Computed values

[r2SCAN] Ca2Mg4NiSe7 [#166]: E_f = -1.49 eV/atom
[r2SCAN] Zn2Al2O5 [Pmc21]: E_f = -2.56 eV/atom
[r2SCAN] Ga2SiN3 [#119]: E_f = -0.44 eV/atom
[r2SCAN] Er3NiAl3Ge2 [#189]: E_f = -0.82 eV/atom
[r2SCAN+U] Mn2MoO6 [#62]: E_f = -1.98 eV/atom
[r2SCAN] Zr7N [#11], ISPIN = 1: E_f = -0.51 eV/atom
[r2SCAN] Sn2Si [P63/mcm]: E_f = 0.09 eV/atom
[r2SCAN] Ba2Sb2Te5 [Pnma]: E_f = -0.96 eV/atom
[r2SCAN] Dy2MgS4 [#55]: E_f = -2.15 eV/atom
[r2SCAN] Ca3Mn2Ni4As6 [I4/mmm]: E_f = -0.74 eV/atom
[r2SCAN+rVV10] Pb3ZrO5 [#29]: E_f = -2.08 eV/atom
[r2SCAN+rVV10] SnWSe5 [#1]: E_f = -0.41 eV/atom
[r2SCAN] Co4Pt [#87]: E_f = -0.04 eV/atom
[r2SCAN] Cr6PdGa4 [#139]: E_f = -0.15 eV/atom
[r2SCAN+U] MnSc2O4 [Fd-3m]: E_f = -3.38 eV/atom
[PBEsol] FeNbTe2 [#53]: E_f = -0.34 eV/atom
[r2SCAN+rVV10] SnSi2O5 [Pna21]: E_f = -2.60 eV/atom
[r2SCAN+rVV10] Ru3As2 [P-1]: E_f = -0.16 eV/atom
[r2SCAN+rVV10] ZnNiSb2S5 [#13]: E_f = -0.36 eV/atom
[r2SCAN] MnOs2O6 [C2/m]: E_f = -1.36 eV/atom
[r2SCAN+D4] 1T-vanadium(IV) selenide: E_f = -0.85 eV/atom
[r2SCAN+rVV10] CoScVS4 [#8]: E_f = -1.32 eV/atom
[r2SCAN+U+rVV10] MnRhO2(SeO3) [Pmma]: E_f = -1.07 eV/atom
[r2SCAN+U+rVV10] CoMoF7 [#1]: E_f = -2.52 eV/atom
[r2SCAN] Ag2IrGa [#225]: E_f = 0.35 eV/atom
[r2SCAN+rVV10] Co4Pd [#15]: E_f = 0.07 eV/atom
[r2SCAN+rVV10] Y2RuO6 [#15]: E_f = -2.66 eV/atom
[r2SCAN] Ba3CS [C2/m]: E_f = -0.88 eV/atom
[r2SCAN] ErHfZnSi2 [Pmmn]: E_f = -0.68 eV/atom
[r2SCAN] SrLaCuN2 [#99]: E_f = -0.93 eV/atom
[r2SCAN] Ti2TaN2 [P-1]: E_f = -1.56 eV/atom
[r2SCAN] TaCuSi [#62]: E_f = -0.42 eV/atom